Simulation summary

r²SCAN gives Sc12NbC7 [R-3] a PDOS(EF) of scandium 3d orbitals per eV per atom of Sc of 0.63, a PDOS(EF) of niobium 4d orbitals per eV per atom of Nb of 0.75 and a PDOS(EF) of carbon 2p orbitals per eV per atom of C of 0.082.
r²SCAN gives Mn2 Pd3 [I4/mmm, no. 139] a PDOS(EF) of manganese 3d orbitals per eV per atom of Mn of 0.15 and a PDOS(EF) of palladium 4d orbitals per eV per atom of Pd of 0.14.
r²SCAN+rVV10 gives C18H16BrS8 [P-1, no. 2] a PDOS(EF) of carbon 2p orbitals per eV per atom of C of 0.097, a PDOS(EF) of hydrogen 1s orbitals per eV per atom of H of 0.004, a PDOS(EF) of sulfur 3p orbitals per eV per atom of S of 0.37 and a PDOS(EF) of bromine 4p orbitals per eV per atom of Br of 0.006.
r²SCAN gives Co1 Mn4 Ru3 [P4/mmm, no. 123] a PDOS(EF) of manganese 3d orbitals per eV per atom of Mn of 0.35, a PDOS(EF) of cobalt 3d orbitals per eV per atom of Co of 0.33 and a PDOS(EF) of ruthenium 4d orbitals per eV per atom of Ru of 0.80.
r²SCAN predicts that C2 Nb1 Zr1 [R-3m, no. 166] has a PDOS(EF) of zirconium 4d orbitals per eV per atom of Zr of 0.27, a PDOS(EF) of niobium 4d orbitals per eV per atom of Nb of 0.57 and a PDOS(EF) of carbon 2p orbitals per eV per atom of C of 0.17.
r²SCAN predicts that Ga1 In2 Ir2 Ni1 Ti3 [Amm2, no. 38] has a PDOS(EF) of titanium 3d orbitals per eV per atom of Ti of 0.37, a PDOS(EF) of nickel 3d orbitals per eV per atom of Ni of 0.22, a PDOS(EF) of iridium 5d orbitals per eV per atom of Ir of 0.082, a PDOS(EF) of indium 5s orbitals per eV per atom of In of 0.007, a PDOS(EF) of indium 5p orbitals per eV per atom of In of 0.11 and a PDOS(EF) of gallium 4s orbitals per eV per atom of Ga of 0.008.
r²SCAN predicts that Ag4 Al2 Sr3 [C2/m, no. 12] has a PDOS(EF) of strontium 4d orbitals per eV per atom of Sr of 0.56, a PDOS(EF) of silver 4d orbitals per eV per atom of Ag of 0.044 and a PDOS(EF) of aluminum 3p orbitals per eV per atom of Al of 0.93.
r²SCAN gives Al12 Pd1 Sc4 [Im-3m, no. 229] a PDOS(EF) of scandium 3d orbitals per eV per atom of Sc of 0.48, a PDOS(EF) of palladium 4d orbitals per eV per atom of Pd of 0.069 and a PDOS(EF) of aluminum 3p orbitals per eV per atom of Al of 0.13.
r²SCAN gives Al12 Ru4 Y3 [P63/mmc, no. 194] a PDOS(EF) of yttrium 4d orbitals per eV per atom of Y of 0.60, a PDOS(EF) of ruthenium 4d orbitals per eV per atom of Ru of 0.55 and a PDOS(EF) of aluminum 3p orbitals per eV per atom of Al of 0.23.
r²SCAN gives Cu1 Ni5 Zn3 [P-62m, no. 189] a PDOS(EF) of nickel 3d orbitals per eV per atom of Ni of 0.88, a PDOS(EF) of copper 3d orbitals per eV per atom of Cu of 0.14 and a PDOS(EF) of zinc 3d orbitals per eV per atom of Zn of 0.013.
r²SCAN predicts that Ca2 Ga1 Ge4 Pt3 [P-4m2, no. 115] has a PDOS(EF) of calcium 3d orbitals per eV per atom of Ca of 0.29, a PDOS(EF) of platinum 5d orbitals per eV per atom of Pt of 0.29, a PDOS(EF) of gallium 4s orbitals per eV per atom of Ga of 0.069, a PDOS(EF) of gallium 4p orbitals per eV per atom of Ga of 0.18, a PDOS(EF) of germanium 4s orbitals per eV per atom of Ge of 0.067 and a PDOS(EF) of germanium 4p orbitals per eV per atom of Ge of 0.39.
r²SCAN gives Co8 La3 P8 Y1 [P4/mmm, no. 123] a PDOS(EF) of lanthanum 5d orbitals per eV per atom of La of 0.57, a PDOS(EF) of lanthanum 4f orbitals per eV per atom of La of 0.11, a PDOS(EF) of yttrium 4d orbitals per eV per atom of Y of 0.35, a PDOS(EF) of cobalt 3d orbitals per eV per atom of Co of 0.59 and a PDOS(EF) of phosphorus 3p orbitals per eV per atom of P of 0.25.